Computed values

| Formula | Space group | Functional | Result | observed |
|---|---|---|---|---|
| RhBi2 | Fm-3m, no. 225 | r2SCAN+D3 | theoretical density 11.79 g/cm^3; decomposition energy ΔE_d (compound minus competing phases) 92 meV/atom; D(E_F) 0.57 per eV per atom | RhBi2 (arsenopyrite, P21/c): density 11.86 g/cm³ (298 K) |
| ZnGaAl2 | R3m, no. 160 | r2SCAN+rVV10 | theoretical density 4.98 g/cm^3; decomposition energy ΔE_d (compound minus competing phases) 58 meV/atom; crystal binding energy relative to isolated atoms 2.99 eV atom⁻¹; D(E_F) 0.35 per eV per atom | - |